According to MS1, a (100) slab of Zr2AuGe2 (space group P4/mbm) (slab thickness = 10.2 Å) has a work function of 3.52 eV. At the rev-vdW-DF2 level, P substituting for N (P(N)) (next to 6 Ti) in Ti4NbCN4 (space group R-3m) (8.33% P substitution) shows an electronic density of states near the Fermi level (within about 0.4 eV) of 0.404 states/eV per atom.